| Compound | Symmetry | Case | Method | Remark | Fermi-contact hyperfine coupling a for silicon-29 [MHz] | A_dip(²⁹Si) (A∥ = A_iso + 2A_dip) [MHz] |
|---|---|---|---|---|---|---|
| elemental silicon | - | gold-bismuth pair (Au_Si–Bi_Si), charge +1, spin 3/2, about C3v symmetry, nucleus: Si with 4 Si at 2.35 to 2.36 Å, 5.92 Å from the atom with the most spin, mean of 6 alike | HSE06 | the ground state is unsure; the isotropic part lacks core polarization | -5.68 | -1.50 |
| 4H-carborundum | - | silicon-site magnesium paired with silicon-site vanadium, 4H polytype, charge 0, spin 1/2, on the hexagonal site of Si and the quasi-cubic site of Si, about C1 symmetry, nucleus: Si with 4 C at 1.85 to 1.89 Å, 1.85 Å from the atom with the most spin, the higher in isotropic coupling's size of 2 such | HSE06 | the isotropic part lacks core polarization | 29.4 | -1.73 |
| zinc-blende SiGe | F-43m | Co on Si's site, an ordered alloy, charge -2, spin 3/2, about Td symmetry, nucleus: Si with 4 Ge at 2.39 to 2.41 Å, 3.92 Å from the atom with the most spin, mean of 12 alike | DD-PBE0 on HSE06 geometries | rough, as it's sensitive to the k-mesh; the isotropic part lacks core polarization | -6.32 | -0.75 |
| beta-Si3N4 | P63/m | Ge on Si's site next to P on Si's site, charge 0, spin 1/2, about C1 symmetry, nucleus: Si with 4 N at 1.72 to 1.74 Å, 5.93 Å from the atom with the most spin | HSE06 | this charge is never the stable one; the isotropic part lacks core polarization | -25.6 | -1.39 |